With LAK on r²SCAN geometries, we obtain for a Ga atom (bonded to 4 O; to 5 O without the defect; 2.23 Å from the defect) at an O vacancy (charge +2; the missing O was bonded to 3 Ga; nearest metals Ga at 2.0 Å, Ga at 2.2 Å, Ga at 2.4 Å, Zn at 3.1 Å and Ga at 3.1 Å) in amorphous Ga-Zn oxide (Ga:Zn = 2:1) (remark: such values missed their lab check; a learned potential made the glass) a quadrupole coupling C_Q of ⁷¹Ga of -13.7 MHz.
With PBEsol with a finer k-mesh on r²SCAN+rVV10 geometries, we obtain for a shorted capacitor of wurtzite AlN (0001) between N-ended HfN(111) electrodes (8 cation planes thick, rock-salt HfN strained to fit the film, abrupt single-domain model) (remark: the same calculation in r2SCAN+rVV10 missed its lab check; includes any change in the interface's bonding) a change in the electron barrier on polarization switching (pointing away from the electrode minus toward it) of -1.61 eV.